PET-OMAD-S (machine-learned potential) predicts that Cu2SnS2Se [Cmc21] has a shear modulus (Hill average) of 23.30 GPa, a Young's modulus (Hill average) of 62.91 GPa, a highest zone-centre vibration of the computed cell of 333.4 cm⁻¹, a Poisson's ratio (Hill average) of 0.350, a longitudinal speed of sound in a polycrystal of 4.388 km/s and a transverse speed of sound in a polycrystal of 2.107 km/s.

DFT-PBEsol predicts that PbSnHg2Cu4Se8 [Imm2, #44] has a volume of 24.8 Å³ per atom.

DFT-PBEsol predicts that the (11-20) surface plane of Ni2Pt7 [P-31m, #162] (7.1 Å slab) has a density of states within about 0.2 eV of the Fermi level of 1.769 states/eV per atom, a spin polarisation near the Fermi level of -31.23 % and a largest spin moment on one atom of 0.864 μB.

hybrid DFT (HSE06) gives Li3NbO4 (lithium orthoniobate) [I4/mmm, #139] a calculated smallest direct gap of 2.733 eV.